Task: estimate the PBEsol on HSE06 geometries result for the complex formed by a Cr interstitial and a Ge substitutional in Si (charge +1, spin 5/2, about C2v symmetry, nucleus: Si with 4 Si at 2.35 to 2.36 Å, 4.53 Å from the atom with the most spin, mean of 4 alike) (remark: the isotropic part lacks core polarization).
Answer: Fermi-contact hyperfine coupling a for silicon-29 -3.34 MHz and anisotropic HF interaction constant b for ²⁹Si (defined by A∥ = a + 2b) -0.18 MHz

Q: What does DFT-HSE06 give for the complex formed by a Si-site vacancy and C on the Si site in 4H-SiC (4H polytype, charge -3, spin 1/2, on the hexagonal site of Si and the quasi-cubic site of Si, about Cs symmetry, nucleus: Si with 4 C at 1.87 to 1.89 Å, 4.64 Å from the atom with the most spin, mean of 2 alike) (remark: the isotropic part lacks core polarization)?
A: The Fermi-contact hyperfine coupling a for silicon-29 is -8.76 MHz and the anisotropic HF interaction constant b for ²⁹Si (defined by A∥ = a + 2b) is -1.48 MHz.

Task: estimate the PBEsol on HSE06 geometries result for N on the Si site in beta-Si3N4 (charge -2, spin 1/2, about C1 symmetry, nucleus: Si with 4 N at 1.72 to 1.77 Å, 2.8 Å from the atom with the most spin) (remark: the isotropic part lacks core polarization).
Answer: Fermi-contact hyperfine coupling a for silicon-29 -9.37 MHz and anisotropic HF interaction constant b for ²⁹Si (defined by A∥ = a + 2b) -2.61 MHz